YCo₄Al₈ (I4/mmm) by DFT (r2SCAN) -> density 4.88 g/cm³, energy above competing phases 49 meV/atom, cohesive energy 4.45 eV/atom, states at Fermi level 0.50 per eV per atom
Y₂IrGe (P2₁/m) by DFT (r2SCAN) -> density 8.19 g/cm³, energy above competing phases 23 meV/atom, cohesive energy 5.75 eV/atom, states at Fermi level 0.70 per eV per atom
beta-Mn₃Al₉Si by DFT (r2SCAN) -> density 3.90 g/cm³, cohesive energy 3.83 eV/atom, states at Fermi level 0.378 per eV per atom
Au2IrO3 (Pm) by DFT (r2SCAN) -> density 12.20 g/cm³, energy above competing phases 72 meV/atom, cohesive energy 4.19 eV/atom, states at Fermi level 0.33 per eV per atom
YAl₃Se₆ (P1̄) by r2SCAN+rVV10 -> density 4.25 g/cm³, energy above competing phases 25 meV/atom, cohesive energy 4.45 eV/atom
Co4PdS5 (P42/mmc) by DFT (r2SCAN) -> density 4.64 g/cm³, cohesive energy 4.27 eV/atom
W3Fe7Si2 (P3m1) by DFT (r2SCAN) -> density 11.13 g/cm³, energy above competing phases 50 meV/atom, cohesive energy 5.60 eV/atom, states at Fermi level 0.53 per eV per atom
MgPdCu (Pnma) by DFT (r2SCAN) -> density 7.44 g/cm³, cohesive energy 3.60 eV/atom, states at Fermi level 0.307 per eV per atom
Ba3Ni2O5 (P4/mmm) by r2SCAN+U -> density 5.40 g/cm³, energy above competing phases 272 meV/atom
K₂ReCl₂F₄ (I4/mmm) by DFT (r2SCAN) -> density 3.33 g/cm³, energy above competing phases 1 meV/atom, cohesive energy 4.08 eV/atom
LiTa₃Ir₃AlSn₂ (Imm2) by DFT (r2SCAN) -> density 13.11 g/cm³, energy above competing phases 5 meV/atom, cohesive energy 6.33 eV/atom
LaYCo₂C₂ (P4̄m2) by DFT (r2SCAN) -> density 6.24 g/cm³, energy above competing phases 12 meV/atom, cohesive energy 5.74 eV/atom, states at Fermi level 0.46 per eV per atom
Ga₂SnVO₄ (P2₁/m) by r2SCAN+U+rVV10 -> density 5.83 g/cm³, energy above competing phases 109 meV/atom, states at Fermi level 0.22 per eV per atom
BiSb₂Se₅ (C2/m) by r2SCAN+rVV10 -> density 6.19 g/cm³, energy above competing phases 28 meV/atom, cohesive energy 3.00 eV/atom
LiZrON (Pmmn) by r2SCAN+rVV10 -> density 4.91 g/cm³, cohesive energy 6.17 eV/atom
InTaO (P4/nmm) by DFT (r2SCAN) -> density 11.11 g/cm³, energy above competing phases 406 meV/atom, cohesive energy 5.45 eV/atom, states at Fermi level 0.37 per eV per atom